According to harmonic transition-state theory on r²SCAN+rVV10//rev-vdW-DF2, the reaction Ru(C6H6)(chd)* → Ru(C6H6)* + chd* on Ru(0001) precovered with 7.5 O per nm² (1.59 nm² cell, chd: 1,3-cyclohexadiene) (remark: the same calculation in rev-vdW-DF2 missed its lab check on clean surfaces' barriers; may be too fast, as any rise to the separated fragments isn't counted) has a log₁₀ of the forward rate constant k_f (s⁻¹) at 200 °C of -25.8, a log₁₀ of the forward rate constant k_f (s⁻¹) at 300 °C of -19.0, a log₁₀ of the forward rate constant k_f (s⁻¹) at 400 °C of -14.3 and a log10 of the reactive sticking probability at 300 °C, assuming no blocking by the layer of -21.6.

At the harmonic transition-state theory on r²SCAN+rVV10//rev-vdW-DF2 level, the reaction MoCl2* + H* → MoCl* + HCl* on Mo(321) (remark: the same calculation in rev-vdW-DF2 missed its lab check on barriers; the barrier may be far too high, as the path may not begin at the reactant's lowest pose; probably too high; only an estimate, as no saddle converged) shows a log10 k_fwd (s⁻¹ per site, unit coverages) at 200 °C of -16.7, a log10 k_fwd (s⁻¹ per site, unit coverages) at 300 °C of -11.1, a log10 k_fwd (s⁻¹ per site, unit coverages) at 400 °C of -7.1 and a log10 of the reverse rate coefficient in s⁻¹ per surface site at 300 °C, for unit coverages of the reacting species of 10.5.

According to harmonic transition-state theory on r²SCAN+rVV10//rev-vdW-DF2, the reaction Ir(EtCp)(cod)* → Ir(cyclo[CCH2CH2CHCHCH2CH2CH])(EtCp)* + H* on Ir(211) (cod: 1,5-cyclooctadiene) (remark: the same calculation in rev-vdW-DF2 missed its lab check on barriers) has a log₁₀ of the forward rate constant k_f (s⁻¹) at 200 °C of 11.7, a log₁₀ of the forward rate constant k_f (s⁻¹) at 300 °C of 12.1, a log₁₀ of the forward rate constant k_f (s⁻¹) at 400 °C of 12.3, a log10 of the reverse rate coefficient in s⁻¹ per surface site at 300 °C, for unit coverages of the reacting species of -5.2 and a log10 of the reactive sticking coefficient at 300 °C of 0.0.

According to harmonic transition-state theory on RPBE//rev-vdW-DF2, the reaction Rh(MeCp)(chd)* → Rh(chd)* + (MeCp)* on Rh(111) (chd: 1,3-cyclohexadiene) (remark: the path may rise further; only an estimate, as no saddle converged; the reactant is unbound in this method, so this means little) has a log₁₀ of the forward rate constant k_f (s⁻¹) at 200 °C of 7.6, a log₁₀ of the forward rate constant k_f (s⁻¹) at 300 °C of 8.4 and a log₁₀ of the forward rate constant k_f (s⁻¹) at 400 °C of 8.9.

According to harmonic transition-state theory on RPBE//rev-vdW-DF2, the reaction HCHO* → CH2* + O* on Co(0001) has a log₁₀ of the forward rate constant k_f (s⁻¹) at 200 °C of 5.4, a log₁₀ of the forward rate constant k_f (s⁻¹) at 300 °C of 6.7, a log₁₀ of the forward rate constant k_f (s⁻¹) at 400 °C of 7.7, a log10 of the reverse rate coefficient in s⁻¹ per surface site at 300 °C, for unit coverages of the reacting species of 1.0 and a log10 of the reactive sticking coefficient at 300 °C of -8.5.

At the harmonic transition-state theory on optB88-vdW//rev-vdW-DF2 level, the reaction Cu(acac)* + H* → Cu* + Hacac* on Cu(111) (Hacac: acetylacetone (enol), acac: acetylacetonate) (remark: the same calculation in rev-vdW-DF2 missed its lab check on barriers; the saddle is only one stage's, and another may be higher; DFT didn't follow the whole path) shows a log10 k_fwd (s⁻¹ per site, unit coverages) at 200 °C of 2.5, a log10 k_fwd (s⁻¹ per site, unit coverages) at 300 °C of 4.5, a log10 k_fwd (s⁻¹ per site, unit coverages) at 400 °C of 5.8 and a log10 of the reverse rate coefficient in s⁻¹ per surface site at 300 °C, for unit coverages of the reacting species of 8.1.

At the harmonic transition-state theory on RPBE//rev-vdW-DF2 level, AlH2F* → AlH2* + F* on Al/Ni-terminated NiAl(110) shows a log₁₀ of the forward rate constant k_f (s⁻¹) at 200 °C of 5.8, a log₁₀ of the forward rate constant k_f (s⁻¹) at 300 °C of 7.1, a log₁₀ of the forward rate constant k_f (s⁻¹) at 400 °C of 8.1, a log10 of the reverse rate coefficient in s⁻¹ per surface site at 300 °C, for unit coverages of the reacting species of 12.2 and a log10 of the reactive sticking coefficient at 300 °C of 0.0.

At the harmonic transition-state theory on RPBE//rev-vdW-DF2 level, CH3C(O)CHCCH* → CH2C(O)CHCCH* + H* on Al/Ir-terminated IrAl(110) shows a log₁₀ of the forward rate constant k_f (s⁻¹) at 200 °C of 3.0, a log₁₀ of the forward rate constant k_f (s⁻¹) at 300 °C of 4.6, a log₁₀ of the forward rate constant k_f (s⁻¹) at 400 °C of 5.7 and a log10 of the reverse rate coefficient in s⁻¹ per surface site at 300 °C, for unit coverages of the reacting species of 4.7.

According to harmonic transition-state theory on r²SCAN+rVV10//rev-vdW-DF2, the reaction MoO2Cl2* + Si* → MoO2Cl* + SiCl* on Si-terminated tetragonal MoSi2(112) precovered with 16.9 Si per nm² (supercell area of 1.24 nm²) (remark: the same calculation in rev-vdW-DF2 missed its lab check on clean surfaces' barriers; the surface itself rearranges; the layer rearranges into a lower form than its reference; the layer has a lower arrangement that the search missed; the barrier may be too low, as DFT didn't follow the whole path; DFT didn't follow the whole path; may be too fast, as any rise to the separated fragments isn't counted) has a log10 k_fwd (s⁻¹ per site, unit coverages) at 200 °C of 11.4, a log10 k_fwd (s⁻¹ per site, unit coverages) at 300 °C of 11.5 and a log10 k_fwd (s⁻¹ per site, unit coverages) at 400 °C of 11.5.

According to harmonic transition-state theory on r²SCAN+rVV10//rev-vdW-DF2, Ta(C2H4)(CH3)3Cl(a) → Ta(CH3)3Cl(a) + C2H4(a) at the Al-terminated Al3Ta(110) surface (remark: the same calculation in rev-vdW-DF2 missed its lab check on barriers; a lower path, on which other bonds change too, may exist) has a log₁₀ of the forward rate constant k_f (s⁻¹) at 200 °C of -2.6, a log₁₀ of the forward rate constant k_f (s⁻¹) at 300 °C of 0.5, a log₁₀ of the forward rate constant k_f (s⁻¹) at 400 °C of 2.7 and a log10 of the reverse rate coefficient in s⁻¹ per surface site at 300 °C, for unit coverages of the reacting species of -4.3.

According to harmonic transition-state theory on RPBE//rev-vdW-DF2, the surface step CCN* ⟶ CN* + C* on the silicon-terminated (112) facet of tetragonal WSi2 has a log₁₀ of the forward rate constant k_f (s⁻¹) at 200 °C of -4.0, a log₁₀ of the forward rate constant k_f (s⁻¹) at 300 °C of -0.9 and a log₁₀ of the forward rate constant k_f (s⁻¹) at 400 °C of 1.3.

At the harmonic transition-state theory on RPBE//rev-vdW-DF2 level, the reaction Co(iPr-dad)2* → Co(iPr-dad)* + iPr-dad* on Si-terminated CoSi2(111) (iPr-dad: 1,4-diisopropyl-1,4-diazabutadiene) (remark: DFT didn't follow the whole path; the reactant is unbound in this method, so this means little) shows a log₁₀ of the forward rate constant k_f (s⁻¹) at 200 °C of 8.5, a log₁₀ of the forward rate constant k_f (s⁻¹) at 300 °C of 9.4 and a log₁₀ of the forward rate constant k_f (s⁻¹) at 400 °C of 10.1.

At the harmonic transition-state theory on optB88-vdW//rev-vdW-DF2 level, the reaction Co(acac)* → Co(CH3C(O)CHC(CH2)O)* + H* on Co/Si-terminated CoSi(100) (acac: acetylacetonate) (remark: the same calculation in rev-vdW-DF2 missed its lab check on barriers) shows a log₁₀ of the forward rate constant k_f (s⁻¹) at 200 °C of 3.5, a log₁₀ of the forward rate constant k_f (s⁻¹) at 300 °C of 5.1, a log₁₀ of the forward rate constant k_f (s⁻¹) at 400 °C of 6.2 and a log10 of the reverse rate coefficient in s⁻¹ per surface site at 300 °C, for unit coverages of the reacting species of 6.5.